Simulation summary

r2SCAN+rVV10 predicts that a 3-atom W cluster on W(110), with half a layer of O in threefold hollows (2×1) (lowest form found, including any reaction with the surface) (remark: it reacts with the surface, and a lower structure may well be missing) has a shortest W-W distance in the cluster of 2.91 Å, a shortest distance to a surface O atom of 1.81 Å, a Bader charge transfer from the cluster to the support (positive when the cluster loses electrons) of 3.19 e, a net spin magnetization of the cluster by Hirshfeld partitioning of 0.0 μB and a cluster–substrate binding energy excluding the relaxation of the detached cluster (positive = bound) of 17.99 eV.
r2SCAN+rVV10 predicts that a 4-atom W cluster on fluorinated α-Al2O3(0001), with 15.3 bridging F per nm² (lowest heaped or upright form) has a shortest W-W distance in the cluster of 2.31 Å, a shortest distance to a surface F atom of 2.49 Å, a Bader charge transfer from the cluster to the support (positive when the cluster loses electrons) of 0.10 e, a net spin magnetization of the cluster by Hirshfeld partitioning of 0.0 μB and a cluster–substrate binding energy excluding the relaxation of the detached cluster (positive = bound) of 0.64 eV.